Simulation summary

* wurtzite cadmium monosulfide (space group P6$_3$mc, No. 186), Mo interstitial, growth conditions chosen to minimise the dopant's formation energy, Mo chemical potential 0 eV referenced to the element: r2SCAN+rVV10 with HSE06 band edges (remark: a lower state may be missing; an unsure finite-size correction; not checked against measurements) formation energy with Fermi level at valence band top (charge +4) 0.00 eV, formation energy with Fermi level at valence band top (charge +3) -0.73 eV, formation energy with Fermi level in mid gap 2.61 eV
* h-boron nitride, Mo interstitial, growth conditions chosen to minimise the dopant's formation energy, Mo chemical potential 0 eV referenced to the element: r2SCAN+rVV10 with HSE06 band edges (remark: a lower state may be missing; not checked against measurements) formation energy with Fermi level at valence band top (charge +1) 2.30 eV, formation energy with Fermi level at valence band top (charge 0) 5.01 eV, formation energy with Fermi level at valence band top (charge -1) 10.51 eV, formation energy with Fermi level at valence band top (charge -2) 15.78 eV, formation energy with Fermi level in mid gap 5.01 eV
* gallium monoarsenide, substitutional O impurity at the As site, growth conditions chosen to minimise the dopant's formation energy, chemical potentials of -3.54 eV (O) and -0.9 eV (As) referenced to the elements: r2SCAN with HSE06 band edges (remark: not checked against measurements) formation energy with Fermi level at valence band top (charge +1) 1.67 eV, formation energy with Fermi level at valence band top (charge 0) 2.53 eV, formation energy with Fermi level at valence band top (charge -1) 3.46 eV, formation energy with Fermi level at valence band top (charge -2) 5.12 eV, formation energy with Fermi level at valence band top (charge -3) 6.79 eV, formation energy with Fermi level in mid gap 2.34 eV
* zinc telluride, substitutional Li impurity at the Zn site, growth conditions chosen to minimise the dopant's formation energy, chemical potentials of -1.77 eV (Li) and -1.07 eV (Zn) referenced to the elements: r2SCAN+rVV10 with HSE06 band edges + a hydrogenic model with r2SCAN's band mass (remark: not checked against measurements) formation energy with Fermi level at valence band top (charge 0) 0.93 eV